diamond-cubic Ge in Fd-3m, S on Ge's site, at the measured lattice, charge +2, Td symmetry / HSE06 / ⟨d(S–Ge)⟩ (defect S, 4 neighbors, 64-site cell, 1 k-point) 2.519 Å